First-principles data

Within DFT (LDA), Zn3Cd2S3Se2 in R3m, #160 is found to have an elastic stiffness c13 of 48.29 GPa, an elastic stiffness c33 of 128.7 GPa, an elastic stiffness c44 of 20.84 GPa, a ν (Hill average) of 0.344, an isotropic aggregate VP of 4.535 km/s and a shear sound speed (polycrystalline) of 2.210 km/s.